DFT results

compound & space group & system & functional & result \\
\hline
3R-Lu2CCl2 & - & under an applied pressure of 1 GPa & PET-MAD-S 1.6+D3(BJ) (machine-learned potential) & V/N 19.5 Å^3/atom \\
Ga2AlN2P & Imm2 & - & DFT (LDA) & E_form -0.64 eV per atom \\
Cd4Hg4Se7Te & Pmm2 & - & Stillinger-Weber (force field) & bulk modulus B0 51 GPa \\
Mg2RhAl3 & R-3m & under an applied pressure of 20 GPa & HSE03 & theoretical Eg 0.00 eV \\